Computed values

When [Ru(SO4)2(H2O)4]− in water (octahedral, doublet, ligand bound by 2 sulfuryl O; ligand, in any protonation state: sulfate) is calculated with ωB97M-V/SMD//B3LYP-D4 with no outer waters, the Wiberg bond order from Ru to the ligand's sulfuryl O is 0.50, the Ru–O_w Wiberg bond index (min) is 0.34 and the highest Wiberg bond index (WBI) between Ru and a coordinated water molecule is 0.35.